Calculated properties

compound	system	method	remark	initial-state O 1s binding-energy shift (relative to its element's mean in the defect-free film) [eV]	initial-state O 1s binding-energy shift (relative to the same atom without the defect) [eV]
amorphous InGaZnO4	O atom (bonded to 1 In, 1 Ga and 2 Zn; 3.72 Å from the defect) at interstitial H (charge -1; as a hydroxyl; nearest metals Zn at 2.3 Å, Ga at 2.4 Å, Zn at 2.6 Å, Ga at 2.7 Å and Zn at 2.7 Å)	r2SCAN meta-GGA	not checked against measurements; a learned potential made the glass; the structure isn't a minimum in HSE06; it may ionize in a larger cell; metals trap two of the electrons, and in HSE06 such forms are almost never as stable as charge +1; includes a lasting rearrangement of the glass; without the cell's charged background, about 0.2 eV higher per unit of positive charge; with the core hole its sign may differ	-0.38	-0.26